DFT results

crystal	space group	system	theory	remark	result	experiment
Cs2CaSe2	Ibam	-	r2SCAN+rVV10	-	shear modulus of elasticity 5 GPa; modulus of elasticity in tension 14 GPa	-
Li32Ta31NbO64	P-6m2	-	HSE06 hybrid DFT	-	theoretical E_g 2.67 eV	-
BiGaO3	Pcca	-	r2SCAN+rVV10	-	volumetric mass density 7.93 g/cm3; decomposition energy ΔE_d (compound minus competing phases) 16 meV/atom; crystal binding energy relative to isolated atoms 4.57 eV/atom	-
LiAlTe2	I-42d	(110) facet	r2SCAN meta-GGA	on (110), next to Al and Te	r2SCAN activation energy for dissociation of adsorbed H2 1.00 eV; energy barrier for dissociating gaseous H2 on the surface (r²SCAN) 0.894 eV; DFT-r2SCAN energy of side-by-side H2 dissociation products 0.32 eV; TS energy for H2 bond scission calculated with the r2SCAN meta-GGA 0.89 eV	-
Al3O3N	R-3m	-	r2SCAN meta-GGA	-	volumetric mass density 3.74 g/cm3; decomposition energy ΔE_d (compound minus competing phases) 58 meV/atom; crystal binding energy relative to isolated atoms 6.21 eV/atom	Al3O3N (cubic, Fd-3m): density 3.78 g/cm³ (calculated from lattice parameter)
Ca2CdAs2	Cm	(010) surface	the study of adsorption in HSE06 (starting from r2SCAN+rVV10's structures)	-	E_ad of O using HSE06 -0.93 eV	-
Ca2La2O5	Cmce	-	HSE06 hybrid DFT	-	magnetic moment 0.00 μB/atom	-
Ca4ZrN4	P-1	-	r2SCAN+rVV10	-	shear modulus of elasticity 43 GPa; modulus of elasticity in tension 113 GPa	-